1. BaYMn4P4 (P4/mmm, no. 123), at 3 GPa: DFT (PBEsol) cell length a 3.756 Å, c lattice constant 10.98 Å, density 6.108 g cm⁻³, avg. NN distance r_NN 2.398 Å, shortest Ba–neighbor distance in the first coordination shell 3.239 Å, distance from Ba to its farthest first-shell neighbor 3.756 Å
2. Au2MoO4 (Fd-3m, no. 227): PET-OMAD-S (machine-learned potential) (remark: without LO-TO splitting) highest optical phonon frequency at Γ 808 cm^-1